Computed values

formula & symmetry & functional & shortest Ba–Se bond length [Å] & shortest Ag–Ba bond length [Å] & shortest Ba–I bond length [Å] \\
\hline
monoclinic Ba6AgSe2I3 & C2/m & r2SCAN+rVV10 & 3.27 & 3.29 & 3.57 \\